Calculated properties

Q: What does HSE06 on r2SCAN geometries give for an O atom (bonded to 2 In, 1 Ga and 1 Zn at 1.98 to 2.25 Å) in glassy InGaZnO4 (pristine, quenched model 4) (remark: such values missed their lab check; a learned potential made the glass; the sign means little, as η is near 1)?
A: The quadrupole coupling C_Q of ¹⁷O is -0.89 MHz.

Task: estimate the r2SCAN+rVV10 result for the etch step (*O)4Si + HF(g) + H2O(g) → (*O)3SiF + *OH + H2O(g) (HF breaking the Si-O back bond, with H2O as the proton's relay) on bare α-quartz SiO2(0001), closed by siloxane bridges (1.44 nm² surface cell) (remark: one edge is a state of the slab's back).
Answer: highest occupied level of the slab (before the step, relative to vacuum) -8.78 eV and lowest unoccupied level of the slab (before the step, relative to vacuum) -2.26 eV

Task: estimate the HSE06 on r2SCAN geometries result for a Ga atom (bonded to 4 O; 2.57 Å from the defect) at interstitial H (charge -1; as a hydroxyl; nearest metals Ga at 2.5 Å, Ga at 2.6 Å, Ga at 2.6 Å, Ga at 2.7 Å and Ga at 3.0 Å) in amorphous Ga2O3 (remark: such values missed their lab check; a learned potential made the glass; metals trap two of the electrons, and in HSE06 such forms are almost never as stable as charge +1).
Answer: quadrupole coupling C_Q of ⁷¹Ga 17.6 MHz

Task: estimate the rev-vdW-DF2 result for a substitutional As atom in the top layer of Cu(110) (remark: this method missed its lab check on pure metals).
Answer: substitution energy (As taken from gaseous AsH3 minus 3/2 H2, Cu returned to solid Cu) -1.82 eV and segregation energy (from the like site 3.7 Å deep, negative if this site is favored) -1.32 eV

Task: estimate the r2SCAN meta-GGA result for a zirconium atom occupying a titanium lattice site in rutile (titanium dioxide) (charge 0, atom: O with 2 Ti at 1.93 to 1.95 Å and 1 Zr at 2.07 Å, 2.1 Å from the defect).
Answer: Bader charge of O (ground state) -1.21 e and change in the Bader charge of O (from the perfect crystal) -0.04 e

Q: What does r2SCAN meta-GGA give for a carbon atom occupying an oxygen lattice site paired with a nitrogen atom occupying an oxygen lattice site in bixbyite indium oxide (charge +3, C1 symmetry, local vibrational mode: the 6th highest of 7) (remark: its lab check passed, but had no case like this)?
A: The harmonic wavenumber is 703 cm-1, the harmonic wavenumber (¹⁵N in place of ¹⁴N at the defect's N) is 697 cm-1 and the harmonic wavenumber (¹³C in place of ¹²C at the defect's C) is 700 cm-1.

Task: estimate the r2SCAN+rVV10 result for the reaction O-H* + RuCpEt(CO)2 → O-RuEt(CO)2* + CpH (RuCpEt(CO)2 = dicarbonyl(cyclopentadienyl)(ethyl)ruthenium) on amorphous Al2O3 with 7.2 OH per nm² (1.11 nm² cell) (remark: one patch of a glass that a learned potential made; the slab has a lower form).
Answer: zero-point correction to the transition-state energy (relative to the separated reactants) -0.10 eV

Q: What does HSE06 on r2SCAN geometries give for Zn on Ga's site at the As core of the 30° Shockley partial in GaAs in F-43m (Burgers vector 1/6⟨112⟩, line along ⟨110⟩, glide plane (111), core structure: glide set, with its core atoms paired along the line, one defect per 16.0 Å of line) (remark: not checked against measurements)?
A: The most stable charge state (at the core, Fermi level at mid-gap) is -1 e and the most stable charge state (in the bulk, Fermi level at mid-gap) is -1 e.

Q: What does ωB97M-V//ωB97X-D3(BJ) give for the gas-phase dissociative ionization e⁻ + Nb(NtBu)Br → Nb(NtBu) + Br⁺ + 2 e⁻ (remark: not checked against measurements)?
A: The thermochemical threshold energy at 0 K is 15.80 eV.

Task: estimate the rev-vdW-DF2 result for the reaction MoCp2* → Mo(Cp)* + (Cp)* on Si-terminated Mo3Si(110) (remark: this method puts whole depositions too far uphill).
Answer: reaction energy (each species adsorbed separately) -1.08 eV

Q: What does r2SCAN+rVV10//rev-vdW-DF2 give for cubic NiP2 in Pa-3 (remark: not checked against measurements)?
A: The harmonic free energy of formation at 200 °C (from solid Ni and black phosphorus) is -0.420 eV/atom, the harmonic free energy of formation at 300 °C (from solid Ni and black phosphorus) is -0.414 eV/atom and the harmonic free energy of formation at 400 °C (from solid Ni and black phosphorus) is -0.409 eV/atom.

Task: estimate the r2SCAN+rVV10 result for HF-adsorbed hydroxylated hexagonal La2O3(0001) (6.7 HF nm⁻², rearranged OH termination) (1.20 nm² surface cell) (remark: a rebuilt layer, which a real surface needn't reach).
Answer: mean Bader charge before the modification (surface O bonded to 1 H of the added atoms) -1.37 e, mean Bader charge after the modification (surface O bonded to 1 H of the added atoms) -1.35 e, mean length of the intact back bonds to La before the modification (surface O bonded to 1 H of the added atoms) 2.520 Å and mean length of the intact back bonds to La after the modification (surface O bonded to 1 H of the added atoms) 2.684 Å

Task: estimate the B2GP-PLYP-D3(BJ)//ωB97X-D3(BJ) result for the gas-phase dissociative ionization e⁻ + SnH3(SiMe3) → SnH2(SiMe3)⁺ + H + 2 e⁻ (remark: not checked against measurements).
Answer: thermochemical threshold energy at 0 K 9.62 eV

Task: estimate the a mean-field microkinetic model on RPBE//rev-vdW-DF2 (worse than guessing on published processes) result for thermal ALD of Al3Ti on Al-terminated Al3Ti(110) from Ti(CH3)Cl3, then AlCl3, then H2 (doses: 10 Pa for 2 s then 100 Pa for 10 s then 100 Pa for 10 s, with 5 s purges) (remark: this model missed its lab check; the model has no sink for the precursor's carbon, so any that stays limits growth; saturation is unsure, as dense layers rebuild the surface; etching; that may be false, as this functional puts deposition too far uphill; the amount may depend on the film's assumed reach).
Answer: net Al growth per cycle (300 °C) -11 atoms/nm², net Ti growth per cycle (300 °C) -3.8 atoms/nm², net Al growth per cycle (400 °C) -11 atoms/nm² and net Ti growth per cycle (400 °C) -3.8 atoms/nm²

Task: estimate the rev-vdW-DF2 result for hexafluorobutadiene adsorbed on Ru(0001), with a quarter layer of O in hcp hollows (2×2) (not dissociated, surface concentration 0.99E14 cm-2) (remark: not checked against measurements; at best metastable, as a reacted form is lower in r2SCAN+rVV10; a bond of the surface opens).
Answer: adsorption energy (negative if bound) -1.81 eV

Task: estimate the RPBE on r2SCAN+rVV10 geometries result for single Cu atom on freestanding pristine monolayer 1T-SnS2 (remark: the same calculation in r2SCAN+rVV10 missed its lab check).
Answer: binding energy (at its deepest site, against the free atom, positive if bound) 2.22 eV and energy relative to the free atom (at the transition state for passing through) -0.06 eV